- RuVTe3 (space group R-3, No. 148): DFT (r2SCAN) net spin moment 0.36 Bohr magnetons per atom
- CuAcTeO6 (space group P312, No. 149), (11-20) surface plane, 10.4 Å thick film: DFT (r2SCAN) net spin moment 0.11 Bohr magnetons per atom
- Al5AgCo (space group Cm, No. 8): SOGGA11 net spin moment 0.07 Bohr magnetons per atom
- Cu2PtFe (space group I-4m2, No. 119), (100) surface plane, 7.4 Å thick film: r²SCAN+rVV10 net spin moment 0.89 Bohr magnetons per atom
- NpIrSn (space group P-62m), (10-10) surface, 12.6 Å film: DFT-LDA net spin moment 1.14 Bohr magnetons per atom
- GdYSc2O6 (space group Pmn21): DFT (PBEsol) net spin moment 0.70 Bohr magnetons per atom
- NiPtO3 (space group R-3), (11-20) surface, 10.3 Å film: HISS (remark: not the ground state) net spin moment 0.30 Bohr magnetons per atom
- CrSi (chromium monosilicide) (space group P4/nmm, No. 129), (100) surface plane, 10.5 Å thick film: DFT (PBEsol) net spin moment 0.24 Bohr magnetons per atom
- KCeSe4 (space group P4/nbm), (100) surface, 12.5 Å film: hybrid DFT (HSE06) net spin moment 0.17 Bohr magnetons per atom
- Au4Fe, (101)-oriented slab, approx. thickness: 8 Å, orientation: {551} (parent cubic basis), substitution: Cu for outermost Au: DFT (PBEsol) net spin moment 0.61 Bohr magnetons per atom
- VCoAs (space group Pnma): DFT-LDA net spin moment 0.14 Bohr magnetons per atom
- Sn6Fe4Mg (space group I-42m, No. 121): DFT (PBEsol) net spin moment 0.18 Bohr magnetons per atom
- ordered CrSeCl0.5I0.5 (space group Pmm2, No. 25): MS-B86bl net spin moment 1.00 Bohr magnetons per atom
- LiNd2O3H (space group Immm): SCAN+rVV10 net spin moment 0.86 Bohr magnetons per atom
- Co5RuGe2Si (space group Amm2): HISS net spin moment 0.95 Bohr magnetons per atom
- Pt4Co3W2 (space group C2/m, No. 12), (100) surface plane, 12.1 Å thick film: HSEsol net spin moment 0.45 Bohr magnetons per atom